Calculated properties

r²SCAN on r²SCAN+rVV10 geometries run on bare Ge(100), with buckled dimers (p(2×2)), C atom (bonded to 3 H and Si; one of 6 alike) of intact adsorbed SiMe3(NHSiMe3), coverage 0.78 per nm² finished: ground-state partial charge on C from Bader analysis = -0.71 e, final-state Bader charge of C, including the core-hole charge = -1.43 e, screening electrons gained by the adsorbate with the core hole (Bader count, which overstates charge transfer) = 0.15, initial-state ΔBE(C 1s) range across like atoms (max − min) = 0.38 eV
transition-state theory with Eckart tunneling on r²SCAN-D4//ωB97X-D3(BJ) run on the gas-phase reaction MoH2Cp2 + Si(OCH3)(OSiH3)3 → MoH(CH3O)Cp2 + SiH(OSiH3)3, second reactant: a molecular model of a methoxy group; surface modeled: silica (remark: not checked against measurements) finished: decadic logarithm of the reaction rate constant in cm³ per molecule per second at 100 °C in the high-pressure limit = -42.4, decadic logarithm of the reaction rate constant in cm³ per molecule per second at 200 °C in the high-pressure limit = -37.1, decadic logarithm of the reaction rate constant in cm³ per molecule per second at 300 °C in the high-pressure limit = -33.7, decadic logarithm of the reaction rate constant in cm³ per molecule per second at 400 °C in the high-pressure limit = -31.2
RPBE at r²SCAN's lattice run on cubic yttrium(III) oxide (No. 206), calcium at the yttrium position complexed with nitrogen at the oxygen position, charge +3, C1 symmetry, local vibrational mode: the highest of 3 (remark: its lab check passed, but had no case like this) finished: harmonic frequency = 1043 cm^-1
DD-r²SCAN run on 4H-SiC (P63mc), P on Si's site next to a vacancy of Si, on the hexagonal site of Si and the quasi-cubic site of Si, net spin 1 μB at charge -2 and 0 μB at charge -3 finished: generalized coordinate change ΔQ, charge states -2/-3 = 0.74 amu^½ Å, largest atom displacement on changing charge state, -2/-3 = 0.07 Å